Calculated properties

PBEsol run on Pt₁₂CuMnTa₂ (I4/mmm), under biaxial strain of +0.5% in the (001) plane finished: V/N = 14.9 A^3/atom
PBEsol run on Sc5PdGe4 (P4/mmm) finished: V/N = 18.0 A^3/atom